When VFeOsAl (F-43m) is calculated with r2SCANh, the magnetic moment per atom is 0.00 μB/atom.

When Al (aluminum) (I-43m) is calculated with DFT (r2SCAN), the magnetic moment per atom is 0.00 μB/atom.

We ran DFT (r2SCAN) on LiIrPd3CdZn2 (Cmme) and found that its magnetic moment per atom is 0.00 μB/atom.

We ran DFT (r2SCAN) on delafossite AgRhO2 and found that its magnetic moment per atom is 0.00 μB/atom.

We ran DFT (r2SCAN) on LiSr5GdMg5O12 (P-1) and found that its magnetic moment per atom is 0.00 μB/atom.

When NaOH (sodium hydroxide) (P4/nmm) is calculated with r2SCAN+rVV10, the magnetic moment per atom is 0.00 μB/atom.

When Ti5Al3N3 (P3m1) is calculated with r2SCAN+rVV10, the magnetic moment per atom is 0.00 μB/atom.

When Ga2HfSe2S2 (R3m) is calculated with DFT (r2SCAN), the magnetic moment per atom is 0.00 μB/atom.

We ran DFT (r2SCAN) on Ca6TiO8 (Fm-3m) and found that its magnetic moment per atom is 0.00 μB/atom.

When GaB2N3 (Cmc21) is calculated with hybrid DFT (HSE06), the magnetic moment per atom is 0.00 μB/atom.

We ran hybrid DFT (HSE06) on NaBaHfSbO6 (F-43m) and found that its magnetic moment per atom is 0.00 μB/atom.

We ran DFT (r2SCAN) on BeAl2C2 (P63/mmc) and found that its magnetic moment per atom is 0.00 μB/atom.

We ran DFT (r2SCAN) on LiCa3NiO6 (R-3c) (remark: the magnetic order is undecided) and found that its magnetic moment per atom is 0.09 μB/atom.

We ran HSEsol on PbCu15Cd8GaSi7Te32 (P1) and found that its magnetic moment per atom is 0.00 μB/atom.

We ran hybrid DFT (HSE06) on BaCd2BeO4 (I-42m) and found that its magnetic moment per atom is 0.00 μB/atom.

When CeTh2C6 (C2/c) is calculated with DFT (r2SCAN) (remark: the magnetic order is undecided), the magnetic moment per atom is 0.06 μB/atom.

We ran r2SCANh on CaZnWO5 (C2/m) and found that its magnetic moment per atom is 0.00 μB/atom.

We ran DFT (r2SCAN) on Fe4ZnC2 (Pnma) (remark: the magnetic order is undecided) and found that its magnetic moment per atom is 0.00 μB/atom.

We ran r2SCAN+rVV10 on CaLa2SnO6 (P21/c) and found that its magnetic moment per atom is 0.00 μB/atom.

We ran DFT (r2SCAN) on Sr3Sn (Pnma) and found that its magnetic moment per atom is 0.00 μB/atom.

We ran DFT (r2SCAN) on SrB2S4 (P21/c) and found that its magnetic moment per atom is 0.00 μB/atom.

We ran r2SCAN+rVV10 on Ge3AsTe4 (Imm2) and found that its magnetic moment per atom is 0.00 μB/atom.

When Zr4Fe7Si (Pnnm) is calculated with DFT (r2SCAN), the magnetic moment per atom is 1.02 μB/atom.

We ran DFT (r2SCAN) on ZrSiP (P4/nmm) and found that its magnetic moment per atom is 0.00 μB/atom.

When KCr20S32 (Cm) is calculated with DFT (r2SCAN) (remark: the magnetic order is undecided), the magnetic moment per atom is 0.85 μB/atom.

When Ga13Sb12Se13 (P3) is calculated with r2SCAN+D4, the magnetic moment per atom is 0.00 μB/atom.

We ran DFT (r2SCAN) on Ti4InC3 (P63/mmc) and found that its magnetic moment per atom is 0.00 μB/atom.

When UCo2Ge2 (I4/mmm) is calculated with DFT (r2SCAN), the magnetic moment per atom is 0.06 μB/atom.

When CaPbSn2O6 (Pmc21) is calculated with hybrid DFT (HSE06), the magnetic moment per atom is 0.00 μB/atom.

We ran DFT (r2SCAN) on CaCu3Pt3O8 (R3) and found that its magnetic moment per atom is 0.00 μB/atom.

We ran DFT (r2SCAN) on TaVNiPt5 (P4/mmm) and found that its magnetic moment per atom is 0.26 μB/atom.

We ran DFT (r2SCAN) on NaPd7 (P63/mmc) (remark: the magnetic order is undecided) and found that its magnetic moment per atom is 0.25 μB/atom.